Within r2SCAN+U+rVV10, Cr7SbO12 (space group R-3) is found to have a volume of 11 Å³ per atom.

Within r2SCAN+D4, rhombohedral bismuth antimonide (space group #166) is found to have a bulk modulus of 28 GPa.

Within DFT-r2SCAN, trigonal Ti5FeSb6 (space group #164) is found to have a volume of 22 Å³ per atom.

orthorhombic Y4ZrSi (space group #57) was studied in DFT-r2SCAN (remark: the magnetic order is undecided), where its largest atomic moment equals 0.42 μB, its magnetisation equals 0.00 T, its size of the spin polarisation at Fermi level equals 0.00 % and its lead of parallel spins over the best other order equals -2 meV per magnetic atom.

orthorhombic Fe3NiP2 (space group #26) was studied in DFT-r2SCAN, where its energy of formation equals -0.4 eV per atom.

trigonal MnCr2O8 (space group #147) was studied in r2SCAN+U+rVV10, where its energy of formation equals -1.5 eV per atom.

orthorhombic Fe4CoPd6Pt7 (space group #38) was studied in DFT-r2SCAN, where its net moment equals 1.1 μB per atom.

hexagonal CoGa2Al6 (space group #189) was studied in DFT-r2SCAN, where its bulk modulus equals 87 GPa.